First-principles data

## gas-phase reaction B(NEt2)3 → B(NEt2)2 + NEt2
a collision-limit estimate on r²SCAN-D4//PBE0-D3(BJ) results
remark: not checked against measurements
log10 of an upper bound on the high-pressure rate constant in s⁻¹ (200 °C): -23.2
log10 of an upper bound on the high-pressure rate constant in s⁻¹ (300 °C): -15.3
log10 of an upper bound on the high-pressure rate constant in s⁻¹ (400 °C): -9.7

## NO adsorbed on bare Si0.5Ge0.5(100), with buckled dimers (p(2×2)), coverage 0.82 per nm², reacted: split into N (on Ge and Si) and O (on Ge and Si), 1 N-O bond opened
ωB97M-V//r²SCAN+rVV10 results
remark: the same calculation in r2SCAN+rVV10 missed its lab check; one random arrangement of the alloy; other products may be lower
reactive adsorption energy from the gas (negative if exothermic): -4.31 eV

## gas-phase dissociation AlMe2(CH2SiMe3) → AlMe2 + CH2SiMe3
ωB97M-V//ωB97X-D3(BJ) results
remark: not checked against measurements
bond dissociation energy at 0 K: 3.71 eV

## model SiOCH: methylated a-SiO2, 2.8 Si-CH3 nm⁻², 1.4 OH nm⁻², reaction O-H* + BuCN → O-(BuCN·H)* (BuCN = pentanenitrile), 1.45 nm² surface unit cell
rev-vdW-DF2//r²SCAN+rVV10 results
remark: r2SCAN+rVV10 missed its lab check on barriers; one patch of a glass that a learned potential made; the slab may have a lower form
activation barrier (from the adsorbed state): 2.00 eV
transition-state energy (relative to the separated reactants): 1.14 eV

## rhombohedral InSe, Ru interstitial defect
r²SCAN+rVV10 with HSE06 band edges results
remark: a lower state may be missing; less sure for a partly filled d or f shell
transition level above valence band (+1/0): 0.14 eV
transition level below conduction band (+1/0): 1.02 eV

## bare (100) face of TiN vs. amorphous SiO2 with 4.1 OH per nm², initial uptake of dicarbonyl(methylcyclopentadienyl)(nitrosyl)molybdenum after the inhibitor butanethiol (100 Pa; a full layer wherever it stays), 10 Pa precursor partial pressure
transition-state theory on optB88-vdW//r²SCAN+rVV10 (no better than guessing on published processes) results
remark: r2SCAN+rVV10 missed its lab check on sticking probabilities; first steps on ideal surfaces, not a film's selectivity; one patch of a glass that a learned potential made; the slab has a lower form; this approach missed its lab check on selectivity; uptake on TiN(100) may be too low
log10 of the uptake rate on TiN(100) over that on SiO2 (250 °C): -34.8
log10 of the uptake rate on TiN(100) over that on SiO2 (350 °C): -29.6

## sphalerite-structure Zn0.67Mg0.33O:Sr (8.33 at.% of cations), zero pressure, one Zn28Mg16Sr4O48 SQS
r²SCAN+rVV10 results
volume per cation site: 24.54 Å³

## β-Si3N4(0001) (NH2: 6.0 nm⁻², NH: 6.0 nm⁻²), band of the antisymmetric Si-N stretch of NH bonded to two Si (one mode per cell) at the reacting site after the step N-H* + SiH2I2 → N-SiH2I* + HI, 1.5 nm² supercell
r²SCAN+rVV10 results
remark: not checked against measurements; the product may have lower forms
infrared intensity (per cell, field normal to the surface): 100 km/mol

## amorphous In-Ga oxide (In:Ga = 3:1), Ga atom (bonded to 4 O; 2.93 Å from the defect) at interstitial H (charge +1; as a hydroxyl; nearest metals In at 2.5 Å, In at 2.7 Å, In at 2.7 Å, Ga at 2.8 Å and Ga at 2.9 Å)
r²SCAN results
remark: not checked against measurements; a learned potential made the glass; includes a lasting rearrangement of the glass; without the cell's charged background, about 0.2 eV higher per unit of positive charge; with the core hole its sign may differ
initial-state Ga 1s binding-energy shift (relative to its element's mean in the defect-free film): 0.06 eV
initial-state Ga 1s binding-energy shift (relative to the same atom without the defect): 0.14 eV

## freestanding (110)-oriented tetragonal ZrO2 (P42/nmc) thin film with a thickness of 2 cation layers, indexed to lattice parameters 3.6, 3.6 and 5.2 Å, clean slab with relaxed in-plane lattice vectors, no symmetry breaking allowed, areas of the bulk-truncated slab
r²SCAN+rVV10 results
remark: not checked against measurements; the film left that phase as it relaxed, and what it became depends on the search; the k-mesh can miss a band edge
ionisation energy (mean of both faces): 6.12 eV
electron affinity (mean of both faces): 4.00 eV
calculated band gap (counting any surface states): 2.1 eV

## 4H-SiC, pair made of a substitutional N impurity at the C site and a substitutional O impurity at the C site, 4H polytype, charge +1, on the C site with 4 Si at 1.89 Å, atom: Si with 1 O at 1.83 Å, 2 C at 1.87 Å and 1 Si at 2.41 Å, 1.8 Å from the defect
r²SCAN results
Bader charge of Si (ground state): 2.06 e
change in the Bader charge of Si (from the perfect crystal): -0.67 e

## polar Pca2₁ phase of HfO2 with 18.8 cat.% Sb and compensating vacancies on 4.69% of O sites, zero external stress, one special quasi-random Hf26Sb6O61 cell, domain-wall-free switching with interchange of the spacer and polar layers
GGA-PBEsol results
remark: not checked against measurements
energy of the reversed state relative to the start, with the dopants left in place: 40.1 meV per formula unit
spontaneous polarization (half the charge switched along c): 35.4 μC/cm²

## gas-phase reaction Ga(dmp) → Ga + dmp, dmp: 3-dimethylaminopropyl
r²SCAN-D4//PBE0-D3(BJ) results
remark: not checked against measurements
bond dissociation enthalpy at 298 K: 275.3 kJ/mol

## Si(100)(2×1) with two Cl atoms per dimer (one on each Si), etch step (*Si)2(*SiCl)Si• + CH2F2(g) → (*Si)2(*SiCl)SiF + CH2F(g) (the dangling bond taking F from CH2F2), 1.18 nm² supercell
r²SCAN+rVV10 results
remark: not checked against measurements
adsorption energy before reaction (negative if bound): -0.21 eV
reaction energy (from the separated reactants to the separated products): -0.61 eV
reaction energy (from the separated reactants to the adsorbed products, before desorption): -0.75 eV
desorption energy of the gaseous product: 0.14 eV

## am-InGaZnO4 with a surface OH concentration of 6.9 per nm², N atom (bonded to 2 C and Ta, and to Ga of the surface) of intact adsorbed Ta(NMe2)5, at a coverage of 0.86/nm²
r²SCAN+rVV10 results
remark: one small patch, and a learned potential made the glass; the surface is metastable, as it has a lower form; at best metastable, as a reacted form is lower
bond length N-C: 1.47 Å
bond length N-Ta: 2.35 Å
bond length N-Ga (to the surface): 2.05 Å
height above the adsorbate-free surface's top heavy atom: 1.4 Å

## tetragonal GeO2, pair made of a vacancy on the Ge sublattice and a vacancy on the O sublattice, charge -1, spin 1/2, about Cs symmetry, nucleus: O with 2 Ge at 1.78 Å, 2.78 Å from the atom with the most spin, mean of 2 alike
HSE results
isotropic ¹⁷O hyperfine coupling a: -6.89 MHz
axial ¹⁷O hyperfine coupling b (A∥ = a + 2b): -3.35 MHz
net spin on the atom (in its Voronoi cell): 0.018 electrons
net s spin on the atom (in its PAW sphere): 0.001 electrons
net p spin on the atom (in its PAW sphere): 0.015 electrons

## clean (110)-oriented RuAl surface, O atom (in CO; bonded to C) of reacted tricarbonyl(2,3-dimethylbutadiene)ruthenium (split into C8H10O2Ru (on Al and Ru) and CO (on Ru)), at a coverage of 1.00/nm²
r²SCAN on r²SCAN+rVV10 geometries results
remark: other products may be lower
Bader charge of O (ground state): -1.15 e
Bader charge of O (with the core hole, counting its charge): -0.75 e
adsorbate's gain of Bader electrons with the core hole (which overstates the charge transfer): 0.96

## SiGe (F-43m) with B replacing 0.926% of the Si atoms (2.2×10²⁰ cm⁻³), periodically doped ordered alloy, neutral impurities, r2SCAN cell parameters from before doping, excluding SOC
LAK on r²SCAN geometries results
remark: the same calculation in HSE06 missed its lab check
optical effective mass (undoped host with as many holes in rigid bands): 0.304 m_e
unscreened plasma energy (undoped host with as many holes in rigid bands): 0.991 eV

## CH3NH2(a) → CH3NH(a) + H(a) on HfN(100)-Hf/N
r²SCAN+rVV10//rev-vdW-DF2 results
remark: the same calculation in rev-vdW-DF2 missed its lab check; the program warned about an electronic state; the barrier may be too low, as DFT didn't follow the whole path
activation barrier from the adsorbed reactant: 1.06 eV
energy of the transition state relative to the gas-phase reactant: -0.29 eV

## Ru(0001), with a quarter layer of O in hcp hollows (2×2), reaction Ru(dmbd)(CO)3 → C9H9O3Ru* + H* (by C-H scission, on the surface's metal atoms; Ru(dmbd)(CO)3 = tricarbonyl(2,3-dimethylbutadiene)ruthenium), 1.01 nm² cell
optB88-vdW//r²SCAN+rVV10 results
remark: r2SCAN+rVV10 missed its lab check on barriers
activation barrier (from the adsorbed state): 1.66 eV
transition-state energy (relative to the separated reactants): -1.16 eV

## a-In–Ga–Zn–O with cation ratio In:Ga:Zn = 5:1:3, O atom (bonded to 3 In and 1 Zn; to 2 In and 1 Zn without the defect; 3.92 Å from the defect) at interstitial H (charge -1; as a hydroxyl; nearest metals Zn at 2.4 Å, In at 2.6 Å, In at 2.7 Å, In at 2.7 Å and In at 2.8 Å)
HSE06 on r²SCAN geometries results
remark: such values missed their lab check; a learned potential made the glass; it may ionize in a larger cell; metals trap two of the electrons, and in HSE06 such forms are almost never as stable as charge +1; the sign means little, as η is near 1
quadrupole coupling C_Q of ¹⁷O: 1.96 MHz

## c-BN, pair made of a substitutional O impurity at the N site and a vacancy on the N sublattice, lowest-energy configuration for each charge state
r²SCAN results
remark: the pair may not be bound; not checked against measurements
transition level above valence band (+2/0): 2.49 eV
pressure coefficient of the transition level's height above the valence band (+2/0): -3 meV/GPa
pressure coefficient of the transition level's depth below the conduction band (+2/0): 6 meV/GPa

## BN(ads) → B(ads) + N(ads) on γ-TiAl(110) (Al-terminated)
RPBE//rev-vdW-DF2 results
remark: not checked against measurements
reaction energy (each species adsorbed separately): -0.03 eV

## interstitial C at the (110) twin boundary in MnP-type NiSi, 1.47 solute atoms per nm²
PBEsol + Landauer transport results
remark: the same calculation in r2SCAN missed its lab check on pure metals' clean boundaries
specific resistance added to the clean boundary's: 0.45 fΩ m²
specific resistance: 1.59 fΩ m²
mean electron reflection probability: 49.6 %
Landauer conductance per area: 0.3112 ×10¹⁵ S/m²

## gas-phase reaction Pb(NMe2)4 → Pb(NMe2)3 + NMe2
ωB97M(2)//PBE0-D3(BJ) results
remark: not checked against measurements
bond dissociation enthalpy at 298 K: 112.6 kJ/mol

## gas-phase dissociative ionization e⁻ + InH3(OMe2) → InH2(OMe2)⁺ + H + 2 e⁻
B2GP-PLYP-D3(BJ)//ωB97X-D3(BJ) results
remark: not checked against measurements
thermochemical threshold energy at 0 K: 8.54 eV

## N out-diffusion at the Si-terminated tetragonal MoSi2(112) surface, 1.2 nitrogen atoms per square nanometer, reaching the best surface site from the best buried site no deeper than 2.15 Å
r²SCAN+rVV10 + harmonic transition-state theory on rescaled rev-vdW-DF2 geometries and vibrations results
remark: not checked against measurements
log10 of the rate constant in s⁻¹ (200 °C): 8.9
log10 of the rate constant in s⁻¹ (300 °C): 9.6
log10 of the rate constant in s⁻¹ (400 °C): 10.2

## zincite (ZnO), vacancy on the O sublattice, μ_tot(q = +2) = 0 μB, μ_tot(q = +1) = 1 μB
HISS results
remark: one charge is never the lowest (negative U); such barriers missed their lab check, and real ones can be far lower
classical capture barrier from the configuration-coordinate curves (hole capture at charge +1): 0.31 eV

## MgCl2(10-14) facet, ligand transfer Cl* + Sn(acac)2 → acac* + SnCl(acac), which hands acac to a top Mg atom (originally bonded to 5 Cl), surface unit cell of 1.56 nm²
RPBE//r²SCAN+rVV10 results
remark: not checked against measurements
adsorption energy before reaction (negative if bound): -0.18 eV
reaction energy (from the separated reactants to the separated products): -0.43 eV
reaction energy (from the separated reactants to the adsorbed products, before desorption): 0.60 eV
desorption energy of the gaseous product: -1.04 eV

## isolated neutral Lu–W diatomic system, head-on approach along the lowest potential curve found, at the stated c.m. energy
scalar-relativistic PBE0 results
remark: not checked against measurements
distance of closest approach (at 300 eV): 0.969 Å
distance of closest approach (at 1000 eV): 0.749 Å
distance of closest approach (at 3000 eV): 0.572 Å

## the gas-phase reaction [AlMe2(NMe2)]2 → 2 AlMe2(NMe2)
ωB97M(2)//PBE0-D3(BJ) results
remark: not checked against measurements
dissociation enthalpy at 298 K: 228.4 kJ/mol

## InAs (F-43m) with Te on 3.12% of the As sites (5.6×10²⁰ cm⁻³), periodic array of neutral dopants, at the undoped r2SCAN+rVV10 lattice, no spin-orbit coupling
LAK on r²SCAN geometries results
remark: not checked against measurements
shift of the valence band edge on doping (aligned at the host's cores): -0.051 eV
spectral weight kept by the valence band edge: 99 %
share of the valence band edge on Te: 2.4 %
shift of the conduction band edge on doping (aligned at the host's cores): -0.024 eV
spectral weight kept by the conduction band edge: 99 %
share of the conduction band edge on Te: 1.0 %